Compound	Symmetry	System	Theory	Remark	Result
Nb3Ru5B2	P4/mbm	Cl_{B}, 1 in 8	HSE06 hybrid DFT	-	substitution energy 6.18 eV
Y3LuSi4	Cm	-	PET-MAD-S 1.6 (machine-learned potential)	-	transverse speed of sound in a polycrystal 3.320 km/s; elastic Debye temperature 393.5 K
rutile-type CaCl2	-	(101) facet, 10.4 Å film	r2SCAN+D3(BJ)	-	electron affinity 1.68 eV
ThCdNAs	R-3m	S_{N}, 1 in 8	MS1	doubtful: it includes the strain energy of another functional's geometry	substitution energy 0.38 eV
W3Mo3Al2	R32	(10-10) surface, 6.0 Å film	DFT (PBEsol)	-	surface energy 3.25 J/m²
Cu2In2S3Te	C2	-	r2SCAN meta-GGA	-	lattice constant a 12.77 Å; lattice constant b 5.715 Å; lattice constant c 5.682 Å
ZrTiSi	-	(001) surface slab, about 7 Å thick (on the ordered crystal's own axes), with Hf for the outermost Zr	DFT-LDA	-	density of states within about 0.2 eV of the Fermi level 1.027 states/eV per atom
CaAg2Sn	Pmmn	(001) facet, 10.6 Å film	DFT-LDA	-	density of states within about 0.2 eV of the Fermi level 0.287 states/eV per atom
Au4FBr3	Cmm2	Pt_{Au} (next to 2 Br), 1 in 16	DFT-LDA	doubtful	net spin moment of the cell 0.001 μB; largest spin moment on one atom 0.000 μB
ZnGa3Al12	P4/mmm	neutral Al vacancy (site 4 of 5), 32-atom cell, from the pure elements	SOGGA	doubtful: it includes the strain energy of another functional's geometry	formation energy 0.49 eV
HfVO4	C2/m	(100) facet, 6.0 Å film	HSE06 hybrid DFT	-	electron affinity 3.71 eV
Mg5LaY2	I4/mmm	-	r2SCAN meta-GGA	-	volume 27.2 Å³ per atom
MnVSb2O8	Cmmm	(010) surface, 9.8 Å film	HSE06 hybrid DFT	doubtful	computed band gap 1.17 eV
In2Ga4TeS3Se2	Cm	-	optB88-vdW	doubtful: it includes the strain energy of another functional's geometry	energy of mixing from InGa2Te2Se and InGa2S2Se in the Cm structure 8.321 meV/atom
FeCo4Al3	P4/mmm	(110) facet, 10.0 Å film	DFT-LDA	doubtful: it includes the strain energy of another functional's geometry	surface energy 2.73 J/m²
Ti2Pd2In	P4/mbm	(100) surface, 14.7 Å film	DFT (PBEsol)	-	work function 3.94 eV